First-principles data

NiMn2TiO6 (R-3) was studied in r2SCAN+U, where its largest atomic moment equals 4.09 μB, its magnetisation equals 0.00 T and its lead of parallel spins over the best other order equals -30 meV per magnetic atom.